DFT results

Within LDA, (Zn, Si) co-doped layered hexagonal GaN with 16.7% Zn and 16.7% Si on the cation sites, layers held flat (wz (0001) in-plane lattice, ε∥ = 0%, 1 SQS, Ga32Zn8Si8N48) (remark: not checked against measurements) is found to have a cell parameter a of 3.124 Å and a c lattice parameter of 5.006 Å.
layered hexagonal Zn0.67Mg0.33O, held flat, with Si substituted on 4.17% of cation sites and 4.17% of cation sites left vacant for charge compensation (no applied stress, one SQS realization with cell contents Zn28Mg16Si2O48) was studied in r2SCAN+rVV10 (remark: not checked against measurements), where its cell parameter a equals 3.421 Å and its c lattice parameter equals 4.313 Å.
rock salt GaN with Li on 12.5% of the cation sites and Zr on 25% of the cation sites (stress-free, one quasi-random Ga30Zr12Li6N48 cell) was studied in r2SCAN (remark: not checked against measurements), where its cell parameter a equals 4.430 Å.
Within LDA, layered hexagonal (held flat) GaN with Mg on 16.7% of the cation sites and Si on 16.7% of the cation sites (clamped to the wurtzite phase's (0001) plane at +2% biaxial strain, one quasi-random Ga32Mg8Si8N48 cell) (remark: not checked against measurements) is found to have a cell parameter a of 3.206 Å and a c lattice parameter of 4.677 Å.
KTaO3 (perovskite) ((110) film at +2% biaxial strain, space group Cmm2, pseudocubic axes a ≤ b) was studied in r2SCAN+rVV10 (remark: not checked against measurements), where its lattice parameter along the a axis equals 3.996 Å, its cell length b equals 3.996 Å, its unit cell parameter c equals 4.062 Å, its cell volume per formula unit equals 64.81 Å3, its average bond angle at anions shared by neighboring octahedra equals 176.1 degrees and its max. cell-angle deviation from 90° equals 1.9 degrees.
(Mg, Ti) co-doped layered hexagonal AlN with 16.7% Mg and 16.7% Ti on the cation sites, layers held flat (wz (0001) in-plane lattice, ε∥ = -1%, 1 SQS, Al32Mg8Ti8N48) was studied in r2SCAN+rVV10 (remark: not checked against measurements), where its cell parameter a equals 3.154 Å and its c lattice parameter equals 4.454 Å.
Hf0.5Zr0.5O2 (polar orthorhombic, No. 29) doped with La on 6.25% of cation sites and H on 3.12% of anion sites (no applied stress, one SQS realization with cell contents Hf15Zr15La2O62H2) was studied in LDA (remark: not checked against measurements), where its cell parameter a equals 5.219 Å, its b-axis length equals 5.027 Å and its c lattice parameter equals 5.050 Å.
Within r2SCAN+rVV10, cubic rocksalt (B1) Zn0.67Mg0.33O doped with aluminum on 8.33% of the cation sites, charge-balanced by vacancies on 4.17% of the cation sites (no applied stress, one SQS realization with cell contents Zn26Mg16Al4O48) (remark: not checked against measurements) is found to have a cell parameter a of 4.208 Å.
ZnO:Ca (8.33 cat%), layered hexagonal structure with the layers fixed flat (wz (0001) in-plane lattice, ε∥ = 0%, 1 SQS, Zn44Ca4O48) was studied in LDA (remark: not checked against measurements), where its cell parameter a equals 3.231 Å and its c lattice parameter equals 4.844 Å.
zinc blende Al0.67Sc0.33N with Si on 4.17% of the cation sites and C on 4.17% of the anion sites (stress-free, one quasi-random Al30Sc16Si2C2N46 cell) was studied in r2SCAN (remark: not checked against measurements), where its cell parameter a equals 4.537 Å.
Within PBEsol, rutile TiO2 with 1 Ti replaced by Lu and 1 by Ta in a supercell of 16 formula units (most stable ordering identified (Cm), optimized at zero stress, undistorted rutile axes labeled so that a ≤ b) (remark: not checked against measurements; the rutile cell can't hold a distortion that may lower it) is found to have a lattice parameter along the a axis of 4.626 Å, a cell length b of 4.626 Å, a unit cell parameter c of 2.979 Å, a cell volume per formula unit of 31.87 Å3 and a max. cell-angle deviation from 90° of 0.3 degrees.
Within LDA, cubic zinc-blende AlN with 8.33% of the cations substituted by B and 8.33% by Y (no applied stress, one SQS realization with cell contents Al40B4Y4N48) (remark: not checked against measurements) is found to have a cell parameter a of 4.351 Å.
Within r2SCAN+rVV10, the 8-formula-unit CaTiO3 perovskite supercell with 1 Cd substituted for Ca (relaxed to zero stress, space group Pm, pseudocubic lattice a ≤ b ≤ c) (remark: not checked against measurements) is found to have a lattice parameter along the a axis of 3.802 Å, a cell length b of 3.808 Å, a unit cell parameter c of 3.814 Å and a cell volume per formula unit of 55.21 Å3.
(Ga, Gd) co-doped layered hexagonal AlN with 4.17% Ga and 4.17% Gd on the cation sites, layers held flat (no applied stress, one SQS realization with cell contents Al44Ga2Gd2N48) was studied in r2SCAN+rVV10 (remark: not checked against measurements), where its cell parameter a equals 3.324 Å and its c lattice parameter equals 4.219 Å.
Within PBEsol, (Li, Si) co-doped layered hexagonal GaN with 12.5% Li and 25% Si on the cation sites, layers held flat (no applied stress, one SQS realization with cell contents Ga30Si12Li6N48) (remark: not checked against measurements) is found to have a cell parameter a of 3.300 Å and a c lattice parameter of 4.433 Å.
TiO2 in the rutile structure with Y on 2 of the Ti sites and 1 O site left vacant in 8 formula units (fully strained (110) epilayer on MoO2, lowest-energy configuration sampled, SG C2, axes as in ideal rutile, a ≤ b) was studied in PBEsol (remark: not checked against measurements; the rutile cell is partly reconstructed; functionals give different space groups; for one orientation of the dopants; the film keeps a shear from its dopants' order), where its lattice parameter along the a axis equals 5.160 Å, its cell length b equals 5.160 Å and its unit cell parameter c equals 2.779 Å.
layered hexagonal AlN, held flat, with Hf substituted on 6.25% of cation sites and 2.08% of cation sites left vacant for charge compensation (wz (0001) in-plane lattice, ε∥ = -3%, 1 SQS, Al44Hf3N48) was studied in PBEsol (remark: not checked against measurements), where its cell parameter a equals 3.053 Å and its c lattice parameter equals 4.682 Å.
Within LDA, cubic zinc-blende GaN with 25% of the cations substituted by Sr and 25% by Ge (no applied stress, one SQS realization with cell contents Ga24Sr12Ge12N48) (remark: not checked against measurements) is found to have a cell parameter a of 4.696 Å.
Within r2SCAN, (Ca, Hf) co-doped layered hexagonal AlN with 16.7% Ca and 16.7% Hf on the cation sites, layers held flat (wz (0001) in-plane lattice, ε∥ = -2%, 1 SQS, Al32Ca8Hf8N48) (remark: not checked against measurements) is found to have a cell parameter a of 3.236 Å and a c lattice parameter of 4.882 Å.
cubic rocksalt (B1) ZnO doped with gallium on 8.33% of the cation sites, charge-balanced by vacancies on 4.17% of the cation sites (no applied stress, one SQS realization with cell contents Zn42Ga4O48) was studied in r2SCAN+rVV10, where its cell parameter a equals 4.244 Å.
wurtzite GaN with 8.33% Li and 16.7% Ti on the cation sublattice (no applied stress, one SQS realization with cell contents Ga36Ti8Li4N48) was studied in r2SCAN (remark: not checked against measurements), where its cell parameter a equals 3.213 Å and its c lattice parameter equals 5.162 Å.
Within RPBE, tetragonal molybdenum monoboride is found to have a unit-cell edge length a of 3.1386 Å and a unit-cell parameter c of 17.0889 Å. In experiments on it, a = 3.11, c = 16.97 Å (α, MoB type).
MgO:Be (rock salt, 4 Be_Mg in 16 f.u.) (one quasi-random cell, (001) film clamped to the lattice of NbN, space group P1, pseudocubic axes a ≤ b) was studied in r2SCAN+rVV10 (remark: not checked against measurements; the rock-salt cell is far from its ideal form; the film keeps a shear from its dopants' order), where its lattice parameter along the a axis equals 4.391 Å, its cell length b equals 4.399 Å and its unit cell parameter c equals 3.904 Å.
Within LDA, GdScO3 (perovskite) ((111) film, +2% epitaxial strain, P21/c structure, pseudocubic cell with a ≤ b ≤ c) (remark: not checked against measurements) is found to have a lattice parameter along the a axis of 3.900 Å, a cell length b of 3.900 Å, a unit cell parameter c of 3.974 Å, a cell volume per formula unit of 60.35 Å3, an average bond angle at anions shared by neighboring octahedra of 141.1 degrees and a max. cell-angle deviation from 90° of 2.4 degrees.
(Ti, C)-codoped rock-salt AlN with 8.33% of the cations replaced by Ti and 8.33% of the anions by C (no applied stress, one SQS realization with cell contents Al44Ti4C4N44) was studied in LDA (remark: not checked against measurements), where its cell parameter a equals 4.046 Å.
Hf0.5Zr0.5O2 (polar orthorhombic, No. 29) doped with Y on 6.25% of cation sites and H on 3.12% of anion sites (no applied stress, one SQS realization with cell contents Hf15Zr15Y2O62H2) was studied in LDA (remark: not checked against measurements), where its cell parameter a equals 5.203 Å, its b-axis length equals 5.010 Å and its c lattice parameter equals 5.034 Å.
Within r2SCAN+rVV10, cubic zinc-blende Al0.75Sc0.25N with 8.33% of the cations substituted by Mg and 8.33% by Ti (no applied stress, one SQS realization with cell contents Al28Sc12Ti4Mg4N48) (remark: not checked against measurements) is found to have a cell parameter a of 4.536 Å.
Mg+Ta co-substituted rocksalt GaN (cation-site fractions: 4.17% Mg, 2.08% Ta) (no applied stress, one SQS realization with cell contents Ga45Mg2TaN48) was studied in PBEsol (remark: not checked against measurements), where its cell parameter a equals 4.232 Å.
Within PBEsol, a periodic anatase TiO2/SnO2 (001) heterostructure (alternating 2 and 1 cation layers, stress-free, space group I41/amd, axes of the ideal anatase cell with a ≤ b) (remark: not checked against measurements) is found to have a lattice parameter along the a axis of 3.820 Å, a cell length b of 3.820 Å, a unit cell parameter c of 10.027 Å and a cell volume per formula unit of 36.58 Å3.
Li+Hf co-substituted rocksalt GaN (cation-site fractions: 4.17% Li, 8.33% Hf) (no applied stress, one SQS realization with cell contents Ga42Hf4Li2N48) was studied in r2SCAN (remark: not checked against measurements), where its cell parameter a equals 4.263 Å.
zinc blende GaN with Li on 8.33% of the cation sites and Si on 16.7% of the cation sites (stress-free, one quasi-random Ga36Si8Li4N48 cell) was studied in LDA (remark: not checked against measurements), where its cell parameter a equals 4.402 Å.
Sr+Hf co-substituted rocksalt AlN (cation-site fractions: 12.5% Sr, 12.5% Hf) (no applied stress, one SQS realization with cell contents Al36Sr6Hf6N48) was studied in PBEsol (remark: not checked against measurements), where its cell parameter a equals 4.337 Å.